Computed values

According to LAK on r2SCAN geometries, an O atom (bonded to 1 In, 1 Ga and 1 Zn; 2.99 Å from the defect) at interstitial H (charge -1; as a hydroxyl; nearest metals Ga at 2.4 Å, In at 2.6 Å, In at 2.8 Å, Ga at 2.8 Å and In at 2.8 Å) in amorphous InGaZnO4 of low density (5.53 g/cm³) (remark: such values missed their lab check; a learned potential made the glass; the structure isn't a minimum in HSE06; metals trap two of the electrons, and in HSE06 such forms are almost never as stable as charge +1; includes a lasting rearrangement of the glass) has an electric quadrupole coupling constant C_Q of the O-17 nucleus of 4.46 MHz.